Computed values

Q: What does r²SCAN give for F on O's site in amorphous In-Ga-Zn oxide (In:Ga:Zn = 3:1:1) (charge +1, as a fluoride ion, with F bonded to In at 2.19 Å, In at 2.24 Å, In at 2.39 Å) (remark: a learned potential made the glass)?
A: The wavenumber of the highest harmonic normal mode of the defect in a frozen host is 373 cm^-1 and the net Bader charge of that fluorine atom is -0.80 e.

Q: What does HSE06 give for Dy-substituted m-phase Hf₀.₅Zr₀.₅O₂ (P21/c) with a Dy cation fraction of 12.5% and a compensating O-vacancy fraction of 3.12% (cell and ions relaxed to zero stress, single Hf₁₄Zr₁₄Dy₄O₆₂ SQS cell) (remark: not checked against measurements; 4f levels left out)?
A: The theoretical energy band gap (counting any defect levels) is 5.23 eV.

Task: estimate the rev-vdW-DF2 on r2SCAN+rVV10 geometries result for the reaction Si-O + H2O → Si-OH + H-O of one molecule with one Si-O bond in Si₃₀C₁₀O₅₅H₃₀ supercell representing OSG (SiCOH) with 1 terminal methyl per 3 Si (at the bond with the lowest TS energy found) (remark: barely checked against measurements; the glass is a bond-switching model; probably about 0.2 eV too low, to judge by coupled cluster on molecules).
Answer: transition-state energy above the molecule's lowest state beside the bond 0.94 eV

Task: estimate the r2SCAN+rVV10 result for HCOOH on a free-standing WSe₂ monolayer (molecular adsorbate, areal density 0.66 nm⁻²).
Answer: shortest H-bond distance r(H···Se), adsorbate O-H donor 2.60 Å, largest adsorption-induced change in O-H bond length 0.006 Å, largest adsorption-induced change in C-O bond length -0.005 Å and largest adsorption-induced change in C-H bond length 0.001 Å